First-principles data

DFT-r2SCAN predicts that Al in bcc Mo at the Σ = 3 symmetric tilt boundary, GB plane (112), rotation axis [1-10] (one solute atom per 0.73 nm²) (remark: this method missed its lab check) has a segregation energy at the most stable site, relative to a substitutional site in bulk Mo (negative = favorable segregation) of -0.03 eV.